| Crystal | System | Method | Remark | Stable charge state at the VBM of amorphous ZrO₂ [e] | Stable defect charge for the Fermi level at the bottom of the conduction band of amorphous ZrO₂ [e] |
|---|---|---|---|---|---|
| interstitial O near the interface of amorphous ZrO2 on amorphous Al2O3 | 5.5 Å into the amorphous Al2O3 from interface 1, bonded to 2 Al + 1 O at charge 0, bonded to 4 Al at charge -2 | r²SCAN | one site in one model; shallow levels aren't counted; includes a wider rearrangement of the stack | 0.00 | -2 |